First-principles data

Calculations on a vanadium atom occupying a hafnium lattice site in HfSiO4 (I41/amd, No. 141) (charge -2, spin 3/2, about C2v symmetry, nucleus: V with 6 O at 2.12 to 2.22 Å, part of the defect and with the most spin) with HSE06 (remark: transition-metal guests' couplings missed their lab check; the orbital term is left out, and may be large) yield a smallest-magnitude principal value of the ⁵¹V hyperfine tensor of -147 MHz, a ⁵¹V principal hyperfine parameter A_ii of intermediate magnitude of -156 MHz, a largest-magnitude principal value of the ⁵¹V hyperfine tensor of -164 MHz and a core spin-polarization contribution to A_iso(⁵¹V) of -231 MHz.